Simulation summary

With DD-RSH-CAM, we obtain for In2Al2P3As (R3m, #160) (+2% uniaxial strain parallel to [0001]) a theoretical E_gap of 1.53 eV.
Calculations on RbYF4 (P4/mmm, #123) with hybrid DFT (HSE06) yield a theoretical min. direct gap of 8.675 eV.
With DFT (r2SCAN), we obtain for Si2CGe (P-4m2, #115) (at p = 10 GPa) a DOS near EF (about ±0.2 eV) of 0.158 states/eV per atom, a mean Fermi speed of 4.940 10⁵ m/s, a Drude ħω_p (rms average over x, y and z) of 2.773 eV, an ωp (basal plane) of 2.965 eV, a free-carrier plasma energy in the c direction of 2.343 eV and a ρ0λ averaged over transport directions of 36.69 10⁻¹⁶ Ω m².
Calculations on Nb5Zn (P-62m, #189) with DFT (r2SCAN) yield a bulk resistivity × MFP, c direction of 8.964 10⁻¹⁶ Ω m².
With DFT-PBEsol, we obtain for LaPdPb2Si (I4mm, #107) an elastic tensor component C33 of 102.9 GPa, an elastic tensor component C44 of 29.25 GPa, a νH of 0.349, a longitudinal sound speed in the polycrystalline material of 3.430 km s⁻¹, a speed of sound (shear waves, polycrystal) of 1.653 km s⁻¹ and a Debye temperature ΘD from the average sound velocity of 191.7 K.
Calculations on CdHg6Te7 (R3m, #160) with rev-vdW-DF2 (remark: doubtful: it includes the strain energy of another functional's geometry) yield a heat of formation of -0.12 eV per atom.
Calculations on NbW2S4Te2 (Cm, #8) with HSE06+D3(BJ) yield a heat of formation of -0.80 eV per atom.
With HLE16, we obtain for CdIn4P4S (R3m) a theoretical min. direct gap of 1.130 eV.
With DFT (r2SCAN), we obtain for LiCa2PSe (P4/mmm, #123) (ε_biax = -4.5% in the (001) plane) (remark: without LO-TO splitting) a highest phonon wavenumber at q = 0 (without LO–TO splitting) of 698 cm^-1.
Calculations on PtZnC4N4 (P42/mcm, #132) with DFT-PBEsol yield an εs of 3.5.
With PBEsol0+SOC, we obtain for Ca2ScTaO6 (I4/m) a theoretical E_gap of 5.86 eV.
With DFT (LDA), we obtain for CsK2Bi (Fm-3m, #225) a cell volume per atom of 38.0 Å³/atom.
Calculations on MgCd3As8 (C222) with optB88-vdW yield a harmonic average of the effective mass of holes over crystal directions of 0.222 m_0.
With mBJ, we obtain for KMg4PAs2 (P4/mmm, #123) a theoretical E_gap of 1.93 eV.
Calculations on Sn3S2Se (Immm, #71) (same cell size and shape as Pb3S2Se) with N12-SX yield a theoretical min. direct gap of 0.241 eV.
With HISS, we obtain for NaLi2Zr3Rh3Sn3 (Imm2) (at 12 GPa) a lowest zone-center optical phonon frequency (negative if imaginary) of 117.3 cm^-1.
With hybrid DFT (HSE06), we obtain for ZrCo2P2 (P-3m1, #164) a theoretical E_gap of 0.00 eV.
With DFT (LDA), we obtain for MnPd2PtO6 (Cmmm, #65) (remark: doubtful: it includes the strain energy of another functional's geometry) a heat of formation of -0.98 eV per atom.
With vdW-DF3-opt2, we obtain for Ir2ZnAl (P4/mmm) a DOS near EF (about ±0.2 eV) of 0.239 states/eV per atom and a mean Fermi speed of 9.092 10⁵ m/s.
With PET-MAD-S 1.6 (machine-learned potential), we obtain for Pb3MgSe2Te2 (R3m, #160) an incompressibility of 43 GPa.
Calculations on Cd2HgZnTe3S (Pmm2, #25) with hybrid DFT (HSE06) yield a volumetric mass density of 6.081 g/cm3, a mean nearest-neighbor separation of 2.635 angstrom, an a of 4.411 angstrom, a unit cell dimension b of 8.971 angstrom, a length of lattice vector c of 6.250 angstrom and an average nearest-neighbor distance around Te (CN = 4) of 2.792 angstrom.
With DFT (r2SCAN), we obtain for BaCaCu4Si4 (Cmmm, #65) (same cell size and shape as BaCaAu4Si4) a mean nearest-neighbor separation of 2.682 angstrom and a mean bond length between the Cu site and its 4 nearest neighbours of 2.558 angstrom.
Calculations on Pt5Sn (C2/m, #12) with PET-OMat-S (machine-learned potential) (remark: doubtful: it relaxed to a cell whose proportions differ from the given one's by over 8%) yield a cell volume per atom of 16.5 Å³/atom.
Calculations on Bi3SbSe2Te4 (R3m, #160) with N12 (remark: doubtful: it includes the strain energy of another functional's geometry) yield a heat of formation of -0.23 eV per atom.